DFT results

According to r2SCAN meta-GGA, Pd₈BiTe₂ (C2/m) has an electric field gradient V_zz at Bi of 13.2 ×10²¹ V/m², a Bi quadrupolar asymmetry parameter η_Q of 0.53, a magnitude of the Bi quadrupole coupling constant of 135 MHz, a highest nuclear quadrupole resonance frequency of bismuth of 21.9 MHz, an electric field gradient V_zz at Te of -6.55 ×10²¹ V/m² and a Te quadrupolar asymmetry parameter η_Q of 0.05.
At the r2SCAN meta-GGA level, Ca₂Mg₃Ni₂ (C2/m) shows a magnitude of the Ni quadrupole coupling constant of 9.63 MHz and a highest nuclear quadrupole resonance frequency of nickel of 4.99 MHz.
According to r²SCAN+U, K₂SrNi(NO₂)₆ (Fm3̄) has an E_hull of 111 meV atom⁻¹ and a density ρ of 2.89 g cm⁻³.
According to r²SCAN+U, Dy5V2O12 (P-1) has a total magnetic moment μ_tot excluding 4f electrons of 0.00 μB per formula unit.
At the r²SCAN+rVV10 level, C₁₆H₁₂Br₂CuN₂O₂ (P1̄) shows an E_hull of 308 meV atom⁻¹, a crystal binding energy relative to isolated atoms of 5.04 eV/atom and a density ρ of 2.19 g cm⁻³.
According to r2SCAN meta-GGA, Cr₂NiRh (Pmmn) has a magnetization M of 0.00 μB/atom.
According to r2SCAN meta-GGA, Sc2Zr3C4 (C2/m) has a free-carrier plasma frequency of 2.73 eV, an RMS Fermi velocity of 3.95 ×10⁵ m/s, an electrical resistivity times electron MFP of 28.5 ×10⁻¹⁶ Ω m², a smallest principal plasma frequency of 2.07 eV, a highest plasma frequency ω_p in any direction of 3.17 eV and a figure of merit ρλ along the optimal transport axis of 23.7 ×10⁻¹⁶ Ω m².
At the r²SCAN+U level, Li₄FeTeO₆ (C2) shows a number of 2p electrons per oxygen atom in filled states of 5.2 and an occupied O 2p band center relative to the valence band maximum of -4.17 eV.
At the r²SCAN + spin-orbit coupling level, CrGaAl (P42/mmc) shows a magnetocrystalline anisotropy energy per unit volume of -0.24 MJ/m³ and a magnetocrystalline energy of -0.079 meV per magnetic atom.
According to r2SCAN meta-GGA, BaSrSiO4 (P21/m) has a ΔH_f of -3.23 eV/atom.
According to r2SCAN meta-GGA, Fe2Rh6Pt (C2/m) has a largest sphere-integrated spin magnetic moment of 3.35 μ_B.
At the HSE06 hybrid DFT level, K4Co3F12 (C2/m) shows a calculated electronic band gap of 2.53 eV.